Q: What does r2SCAN give for Ti diffusing by the vacancy mechanism in hexagonal Zr (zirconium) (P6$_3$/mmc) (on Zr's site, paired with a vacancy of Zr)?
A: The magnetic moment of Ti (at the transition state) is 1.47 μB, the relaxation volume (at the transition state) is -15.2 Å³ and the shortest Ti-Zr distance (at the transition state) is 2.68 Å.